DFT results

crystal	symmetry	system	theory	remark	result
AgCd2Fe	P4/mmm	(001) biaxial strain, ε = +3%	HSE12s	-	electronic density of states near the Fermi level (within about 0.2 eV) 0.303 states/eV per atom; spin polarization P close to the Fermi level -31.96 %; highest spin magnetic moment among all atomic sites 3.618 μ_B
IrRhMo2	Pmmm	-	PBEsol+SOC	doubtful	electronic density of states near the Fermi level (within about 0.2 eV) 0.513 states/eV per atom
Cu2La2SbP	P-6m2	-	HSE06 hybrid DFT	doubtful: it includes the strain energy of another functional's geometry	ΔE_f -1.0 eV per atom
CoMoN2	P63/mmc	-	optPBE-vdW	-	cell volume per atom 10 Å3/atom
BiAg3Se4	P-43m	-	r2SCAN meta-GGA	-	lowest ω_opt(Γ) (< 0 if imaginary) 25.52 1/cm
Zn2LaBaSi2	P-3m1	-	DFT (PBEsol)	-	cell volume per atom 24 Å3/atom
YInO3	Pna21	-	DFT (PBEsol)	-	ΔE_f -2.6 eV per atom
Sc3SiC	Pm-3m	-	r2SCAN meta-GGA	-	electronic density of states near the Fermi level (within about 0.4 eV) 0.421 states/eV per atom
AlGa4AsSb4	R3m	-	DFT (PBEsol)	-	cell volume per atom 28 Å3/atom
Zn2Cd2SSe3	Amm2	-	Stillinger-Weber (force field)	-	Debye characteristic temperature from elastic data 282.7 K
TaAsO5	P4/nmm	under uniaxial strain of -3.6% in the [110] direction	optPBE-vdW	-	elastic strain energy 7.848 meV per atom; uniaxial stress (tension positive) -5.009 GPa
Hg2BeS3	Imm2	-	DFT (PBEsol)	-	hole effective mass (harmonic mean over directions) 0.218 m₀; Voigt–Reuss–Hill shear modulus 24.96 GPa; isotropic Young's modulus in the Voigt–Reuss–Hill (VRH) scheme 66.84 GPa; ν (Hill average) 0.339; longitudinal sound velocity v_l (polycrystalline) 3.906 km/s